compound & system & theory & remark & C-H separation at the saddle point for the dissociating bond [angstrom] & ν‡ (magnitude of the imaginary frequency, fixed slab) [cm^-1] & Q_ads^TS (Bader, net) [e] & ZPVE correction to the forward barrier height [eV] \\
\hline
CH3CH2I* → CH3CHI* + H* on EtCp-precovered Mo(110) (2.3 EtCp/nm²) & 1.75 nm² cell & rev-vdW-DF2 & a reactant or product has no intact minimum; further bonds break past the saddle & 1.53 & 1051 & -0.51 & -0.16 \\